Simulation summary

[r2SCAN meta-GGA] rhombohedral H2N3Ti5 [R-3m, No. 166]: worst-axis ρ0λ = 19.5 ×10⁻¹⁶ Ω m²
[r2SCAN meta-GGA] orthorhombic HfNiPu2S5 [Cmc21, No. 36]: occupation n_3p per S atom = 4.5, occupied S 3p band center relative to the Fermi level = -4.15 eV
[r2SCAN meta-GGA] tetragonal AuCo2Ta2 [P4/mbm, No. 127]: volume-normalised absorption cross-section of a small spherical particle in water over 400–700 nm = 8.9 μm²/μm³, volume-normalised absorption cross-section of a small spherical particle in water over 700–1350 nm = 4.6 μm²/μm³
[r2SCAN meta-GGA] orthorhombic AsO4Sc [Cmcm, No. 63]: occupation n_3d per Sc atom = 1.1, DOS-weighted average of E − E_VBM over occupied Sc 3d states = -3.16 eV, occupation n_4s per As atom = 0.5, DOS-weighted average of E − E_VBM over occupied As 4s states = -8.42 eV, occupation n_4p per As atom = 1.1, DOS-weighted average of E − E_VBM over occupied As 4p states = -4.85 eV
[r2SCAN meta-GGA] monoclinic AgO6Sr2Tc [P21/c, No. 14]: valence-band hole effective mass at an angle of 10° to the reciprocal axis c* = 0.37 m₀, hole effective mass along b = 1.4 m₀, hole eff. mass (10° from a) = 2.5 m₀
[r2SCAN+U+rVV10] trigonal AgBr6V2 [P-31m, No. 162]: unscreened Drude plasma energy = 0.53 eV, energy of the lowest plasmon mode = 0.51 eV, energy width of the transparent range above the plasmon = 0.00 eV, solar absorptance at zero transmittance = 86 %, visible transmittance T_vis at a film thickness of 10 nm = 92 %, average imaginary part of the interband relative permittivity (800–2500 nm) = 0.86
[r2SCAN shifted to the HSE06 gap] cubic IrPTe [P213, No. 198]: absorption coefficient at 589 nm from direct transitions = 0.00 per μm, ideal solar cell efficiency for a 0.5 μm thick absorber with direct absorption only = 10.9 %
[r2SCAN+rVV10] AgIBr [P-1]: electron effective mass along an axis tilted 3 degrees from [11−1] = 0.19 m₀, effective mass of electrons at an angle of 18° to the crystallographic a axis = 1.6 m₀, conduction-band effective mass 25° off the ac-plane normal = 2.0 m₀
[r2SCAN meta-GGA] cubic La6Mg23Se [Fm-3m, No. 225]: shear modulus μ = 23.9 GPa, E-modulus = 60.0 GPa, Poisson ratio (ν) = 0.26, density = 3.12 g/cc, bulk modulus B = 40.9 GPa, universal anisotropy factor AU = 0.71
[r2SCAN+U] rhombohedral F10Mn4Zn [R-3m, No. 166]: linear pressure coefficient of Eg = 3.4 meV/GPa, calculated band gap volume deformation potential = -0.40 eV, calculated aV (lowest direct gap) = -0.44 eV, volume dependence of the magnetic moment, ∂ln m/∂ln V = 0.05, bulk modulus B = 119 GPa
[r2SCAN meta-GGA] orthorhombic Ag5Al2Ga [Pbam, No. 55]: interband part of Im ε(ω) at a photon energy of 0.5 eV = 82, interband part of Im ε(ω) at a photon energy of 0.75 eV = 53, interband part of Im ε(ω) at a photon energy of 1 eV = 36, interband part of Im ε(ω) at a photon energy of 1.25 eV = 27, interband part of Im ε(ω) at a photon energy of 1.5 eV = 21, interband part of Im ε(ω) at a photon energy of 2 eV = 16
[r2SCAN+rVV10] La5As4S [Immm]: stiffness matrix element C44 = 31.1 GPa, stiffness matrix element C55 = 74.2 GPa, stiffness matrix element C66 = 31.9 GPa